| formula | symmetry | system | method | result |
|---|---|---|---|---|
| Ti6CuAl | P-6m2 | neutral Ti vacancy (site 2 of 2), 24-atom cell | DFT-r2SCAN | average outward relaxation of the first-neighbor shell around the defect -0.045 Å; displacement d_max of the most displaced host atom 0.203 Å |
| cubic Fe₁₃Ge₃ | Pm-3m | point defect Pt_Fe (site 1 of 4), 1 in 26 | DFT-PBEsol | energy of substitution 0.52 eV |